Simulation summary

| crystal | symmetry | functional | result |
|---|---|---|---|
| As1 N2 Pa2 | P3̄m1 | r2SCAN | unscreened Drude ħω_p 1.05 eV; smallest eigenvalue of the unscreened plasma frequency tensor 0.81 eV; lowest plasmon energy 14.72 eV; total solar absorptance of an opaque surface 62 %; fraction of daylight transmitted by a 10-nm-thick film 26 %; hyperbolic bandwidth 0.00 eV |
| rhombohedral Fe-I boracite (Fe₃B₇O₁₃I) | - | r²SCAN+U | magnetic moment 0.00 μB per atom |